First-principles data

When Cd4TeS3 in P-43m is calculated with Stillinger-Weber (force field) (remark: without LO-TO splitting), the highest phonon wavenumber at q = 0 (without LO–TO splitting) is 366 cm^-1.